First-principles data

VSO₄F (#2) by r²SCAN+U → computed Eg^dir 1.34 eV
Tb3YS6 (R-3) by HSE06 hybrid DFT (remark: 4f levels left out) → computed Eg^dir 3.58 eV
SnMn₂PbO₈ (#65) by HSE06 hybrid DFT → computed Eg^dir 2.03 eV, computed Eg (with SOC) 1.84 eV
Rb3PaU2O9 (P-3m1) by HSE06 hybrid DFT → computed Eg^dir 3.90 eV
VO(H₂PO₂)₂·H₂O (#15) by HSE06 hybrid DFT → computed Eg^dir 4.29 eV
BiGeTe3 (P-31m) by HSE06 hybrid DFT → computed Eg^dir 0.76 eV, computed Eg (with SOC) 0.08 eV, computed Eg^dir (with SOC) 0.08 eV
BiPoI (#156) by HSE06 hybrid DFT → computed Eg^dir 1.14 eV, computed Eg (with SOC) 0.00 eV
C₁₂H₁₂O₄ (#12) by HSE06 hybrid DFT → computed Eg^dir 6.11 eV, computed Eg (with SOC) 6.03 eV
Dion–Jacobson Ta₃Sr₂RbO₁₀ by HSE06 hybrid DFT → computed Eg^dir 3.92 eV, computed Eg (with SOC) 3.53 eV, computed Eg^dir (with SOC) 3.84 eV
V₂Nb₂BaO₁₁ (#166) by GW (G0W0@r²SCAN) → computed Eg^dir 3.91 eV, spectral weight of the quasiparticle peak at the VBM 0.73, Z factor at the conduction band edge 0.77, computed Eg (with SOC) 3.87 eV, computed Eg^dir (with SOC) 3.87 eV
AlGa₄Sb₅ (#160) by r²SCAN+rVV10 → computed Eg^dir 0.61 eV, computed Eg (with SOC) 0.40 eV; vs measured: Al0.2Ga0.8Sb (alloy, F-43m): band gap = 0.94 eV (300 K, cast ingot, p-type 8.6e17 to 2.8e18 cm-3, optical)
AlRhZrMg (#216) by HSE06 hybrid DFT → computed Eg^dir 1.62 eV, computed Eg (with SOC) 0.92 eV
Cs₆H₂Br₃Cl (#12) by r²SCAN+rVV10 → computed Eg^dir 3.66 eV
C5H7AgO2 (P21/c) by HSE06 hybrid DFT → computed Eg^dir 3.98 eV, computed Eg (with SOC) 3.89 eV
CeY2UO8 (Pmmm) by HSE06 hybrid DFT → computed Eg^dir 2.85 eV, computed Eg (with SOC) 2.72 eV, computed Eg^dir (with SOC) 2.75 eV
PuBaTl₂Cl₈ (#10) by r²SCAN+rVV10 → computed Eg^dir 0.40 eV, computed Eg (with SOC) 0.33 eV
Sr5Si2As6 (Pbam) by HSE06 hybrid DFT → computed Eg^dir 0.59 eV, computed Eg (with SOC) 0.56 eV
CoP2O6 (C2/c) by r²SCAN+U → computed Eg^dir 3.80 eV
CdSb₂F₈ (#12) by HSE06 hybrid DFT → computed Eg^dir 5.53 eV, computed Eg (with SOC) 5.42 eV, computed Eg^dir (with SOC) 5.50 eV
Na₂FrF₃ (#139) by HSE06 hybrid DFT → computed Eg^dir 7.51 eV, computed Eg (with SOC) 6.97 eV, computed Eg^dir (with SOC) 7.19 eV
CoLiKO₃ (#63) by HSE06 hybrid DFT → computed Eg^dir 1.93 eV
fransoletite (Ca₃Be₂(HPO₄)₂(PO₄)₂·4H₂O) by HSE06 hybrid DFT → computed Eg^dir 7.24 eV, computed Eg (with SOC) 7.24 eV
RbGeVI₆ (#149) by HSE06 hybrid DFT → computed Eg^dir 1.37 eV, computed Eg (with SOC) 1.23 eV
ThPtRa₂O₆ (#225) by r2SCAN meta-GGA → computed Eg^dir 2.63 eV, computed Eg (with SOC) 2.48 eV